First-principles data

tetragonal (P42/nmc) ZrO2 with Y on 6.25% of the cation sites and compensating vacancies on 1.56% of the O sites, clamped to the polar phase's (111) plane at -1% biaxial strain, in its own lowest orientation, one quasi-random Zr30Y2O63 cell by r2SCAN meta-GGA (remark: the same calculation in r2SCAN+rVV10 missed its lab check) → ΔE relative to the polar Pca2_1 film 1.5 meV per formula unit
polar orthorhombic (Pca21) HfO2, clamped to the polar phase's (111) plane at 0% biaxial strain, in its own lowest orientation by r²SCAN+rVV10 (remark: not checked against measurements) → ΔE relative to the polar Pca2_1 film 0.0 meV per formula unit
Ba-doped Pbcn HfO2 (3.12 cat.% Ba) with compensating O vacancies on 1.56% of O sites, epitaxially strained to the (001) plane of the polar phase at -2% biaxial strain, in its own lowest-energy orientation, single Hf31BaO63 SQS by r²SCAN+rVV10 (remark: not checked against measurements) → ΔE relative to the polar Pca2_1 film 39.5 meV per formula unit
monoclinic (P21/c) ZrO2 with Ca on 3.12% of the cation sites and compensating vacancies on 1.56% of the O sites, clamped to the polar phase's (111) plane at +3% biaxial strain, in its own lowest orientation, one quasi-random Zr31CaO63 cell by HSE06 on r²SCAN+rVV10 geometries (remark: not checked against measurements) → ΔE relative to the polar Pca2_1 film -45.1 meV per formula unit
Ti-doped tetragonal HfO2 (P42/nmc) with 6.25% of the cation sites substituted, epitaxially strained to the (111) plane of the polar phase at -1% biaxial strain, in its own lowest-energy orientation, single Hf30Ti2O64 SQS by r²SCAN+rVV10 (remark: this method missed its lab check; the tetragonal cell is distorted, and is tetragonal only on average) → ΔE relative to the polar Pca2_1 film 49.2 meV per formula unit
Pca2₁ Hf0.5Zr0.5O2 with 6.25% Ga on cation sites, compensated by vacancies on 1.56% of O sites, epitaxially strained to the (001) plane of the polar phase at 0% biaxial strain, in its own lowest-energy orientation, single Hf15Zr15Ga2O63 SQS by r2SCAN meta-GGA (remark: not checked against measurements) → ΔE relative to the polar Pca2_1 film 0.0 meV per formula unit
polar orthorhombic (Pca21) ZrO2 with Sc on 6.25% of the cation sites and compensating vacancies on 1.56% of the O sites, clamped to the polar phase's (001) plane at +3% biaxial strain, in its own lowest orientation, one quasi-random Zr30Sc2O63 cell by r²SCAN+rVV10 (remark: not checked against measurements) → ΔE relative to the polar Pca2_1 film -23.2 meV per formula unit
Si-doped polar orthorhombic ZrO2 (Pca2₁) with Si on 6.25% of cation sites, epitaxially strained to the (111) plane of the polar phase at -2% biaxial strain, in its own lowest-energy orientation, single Zr30Si2O64 SQS by r²SCAN+rVV10 (remark: not checked against measurements; the polar phase is strongly distorted; the best-oriented polar phase is strongly distorted) → ΔE relative to the polar Pca2_1 film 0.0 meV per formula unit
Pca2₁ ZrO2 with 3.12% Mg on cation sites, compensated by vacancies on 1.56% of O sites, epitaxially strained to the (001) plane of the polar phase at -1% biaxial strain, in its own lowest-energy orientation, single Zr31MgO63 SQS by r²SCAN+rVV10 (remark: not checked against measurements) → ΔE relative to the polar Pca2_1 film 0.0 meV per formula unit
polar orthorhombic (Pca21) ZrO2 with Ge on 6.25% of the cation sites, clamped to the polar phase's (001) plane at -3% biaxial strain, in its own lowest orientation, one quasi-random Zr30Ge2O64 cell by DFT (PBEsol) (remark: not checked against measurements) → ΔE relative to the polar Pca2_1 film -50.9 meV per formula unit
charge-compensated Mg-doped tetragonal HfO2 (P42/nmc) with Mg on 3.12% of cation sites and vacancies on 1.56% of O sites, epitaxially strained to the (111) plane of the polar phase at -1% biaxial strain, in its own lowest-energy orientation, single Hf31MgO63 SQS by DFT (PBEsol) (remark: the same calculation in r2SCAN+rVV10 missed its lab check; the tetragonal cell is distorted, and is tetragonal only on average) → ΔE relative to the polar Pca2_1 film 45.1 meV per formula unit
Pca2₁ Hf0.5Zr0.5O2 with 6.25% Sc on cation sites, compensated by vacancies on 1.56% of O sites, epitaxially strained to the (111) plane of the polar phase at 0% biaxial strain, in its own lowest-energy orientation, single Hf15Zr15Sc2O63 SQS by HSE06 on r²SCAN+rVV10 geometries (remark: not checked against measurements) → ΔE relative to the polar Pca2_1 film -0.3 meV per formula unit
Gd-doped m-Hf0.5Zr0.5O2 (P21/c), 6.25 cat% Gd, with 1.56% compensating O vacancies, epitaxially strained to the (001) plane of the polar phase at -1% biaxial strain, in its own lowest-energy orientation, single Hf15Zr15Gd2O63 SQS by HSE06 on r²SCAN+rVV10 geometries (remark: not checked against measurements) → ΔE relative to the polar Pca2_1 film -36.4 meV per formula unit
tetragonal (P42/nmc) Hf0.5Zr0.5O2 with Ce on 6.25% of the cation sites, clamped to the polar phase's (111) plane at +1% biaxial strain, in its own lowest orientation, one quasi-random Hf15Zr15Ce2O64 cell by r²SCAN+rVV10 (remark: this method missed its lab check) → ΔE relative to the polar Pca2_1 film 39.6 meV per formula unit
Sr-doped m-HfO2 (P21/c), 3.12 cat% Sr, with 1.56% compensating O vacancies, epitaxially strained to the (111) plane of the polar phase at -1% biaxial strain, in its own lowest-energy orientation, single Hf31SrO63 SQS by HSE06 on r²SCAN+rVV10 geometries (remark: not checked against measurements; the monoclinic phase is strongly distorted) → ΔE relative to the polar Pca2_1 film 4.0 meV per formula unit
polar orthorhombic (Pca21) Hf0.5Zr0.5O2 with Mg on 3.12% of the cation sites and compensating vacancies on 1.56% of the O sites, clamped to the polar phase's (111) plane at -1% biaxial strain, in its own lowest orientation, one quasi-random Zr16Hf15MgO63 cell by DFT-LDA (remark: not checked against measurements) → ΔE relative to the polar Pca2_1 film 0.0 meV per formula unit
Ce-doped polar orthorhombic ZrO2 (Pca2₁) with Ce on 6.25% of cation sites, epitaxially strained to the (001) plane of the polar phase at 0% biaxial strain, in its own lowest-energy orientation, single Zr30Ce2O64 SQS by DFT (PBEsol) (remark: not checked against measurements) → ΔE relative to the polar Pca2_1 film 0.0 meV per formula unit
Si-doped tetragonal HfO2 (P42/nmc) with 6.25% of the cation sites substituted, epitaxially strained to the (111) plane of the polar phase at +1% biaxial strain, in its own lowest-energy orientation, single Hf30Si2O64 SQS by r2SCAN meta-GGA (remark: the same calculation in r2SCAN+rVV10 missed its lab check; the tetragonal cell is distorted, and is tetragonal only on average) → ΔE relative to the polar Pca2_1 film -17.9 meV per formula unit
Pca2₁ Hf0.5Zr0.5O2 with 6.25% Y on cation sites, compensated by vacancies on 1.56% of O sites, epitaxially strained to the (111) plane of the polar phase at -1% biaxial strain, in its own lowest-energy orientation, single Hf15Zr15Y2O63 SQS by r²SCAN+rVV10 (remark: not checked against measurements) → ΔE relative to the polar Pca2_1 film -0.1 meV per formula unit
monoclinic (P21/c) ZrO2 with Gd on 6.25% of the cation sites and compensating vacancies on 1.56% of the O sites, clamped to the polar phase's (001) plane at -3% biaxial strain, in its own lowest orientation, one quasi-random Zr30Gd2O63 cell by DFT (PBEsol) (remark: not checked against measurements; the monoclinic phase is strongly distorted) → ΔE relative to the polar Pca2_1 film -20.6 meV per formula unit
Pca2₁ ZrO2 with 6.25% Al on cation sites, compensated by vacancies on 1.56% of O sites, epitaxially strained to the (001) plane of the polar phase at -1% biaxial strain, in its own lowest-energy orientation, single Zr30Al2O63 SQS by HSE06 on r²SCAN+rVV10 geometries (remark: not checked against measurements) → ΔE relative to the polar Pca2_1 film 0.0 meV per formula unit
Ge-doped tetragonal Hf0.5Zr0.5O2 (P42/nmc) with 6.25% of the cation sites substituted, epitaxially strained to the (111) plane of the polar phase at -1% biaxial strain, in its own lowest-energy orientation, single Hf15Zr15Ge2O64 SQS by DFT (PBEsol) (remark: the same calculation in r2SCAN+rVV10 missed its lab check; the tetragonal cell is distorted, and is tetragonal only on average) → ΔE relative to the polar Pca2_1 film -9.0 meV per formula unit
tetragonal (P42/nmc) HfO2 with Al on 6.25% of the cation sites and compensating vacancies on 1.56% of the O sites, clamped to the polar phase's (001) plane at 0% biaxial strain, in its own lowest orientation, one quasi-random Hf30Al2O63 cell by DFT (PBEsol) (remark: the same calculation in r2SCAN+rVV10 missed its lab check; the tetragonal cell is distorted, and is tetragonal only on average) → ΔE relative to the polar Pca2_1 film 25.7 meV per formula unit
charge-compensated Sc-doped tetragonal HfO2 (P42/nmc) with Sc on 6.25% of cation sites and vacancies on 1.56% of O sites, epitaxially strained to the (001) plane of the polar phase at -3% biaxial strain, in its own lowest-energy orientation, single Hf30Sc2O63 SQS by DFT-LDA (remark: the same calculation in r2SCAN+rVV10 missed its lab check) → ΔE relative to the polar Pca2_1 film 10.3 meV per formula unit